DFT results

TaMo (I4/mmm), Ti substituting for Ta (8-fold site), 1 in 16 | r2SCAN+SOC | density of states within about 0.4 eV of the Fermi level: 0.692 states/eV per atom
Zr2V3Al (No. 166), substitutional molybdenum impurity at the zirconium site, dopant: Mo, 25% | vdW-DF-cx | density of states within about 0.4 eV of the Fermi level: 1.295 states/eV per atom
Ba5Ga5Sn (No. 187) | hybrid DFT (HSE06) (remark: doubtful) | density of states within about 0.4 eV of the Fermi level: 0.272 states/eV per atom
γ-Ti3O5 (C2/c), B substituting for O (site 1 of 3), 1 in 20 | r2SCAN+rVV10 | density of states within about 0.4 eV of the Fermi level: 0.503 states/eV per atom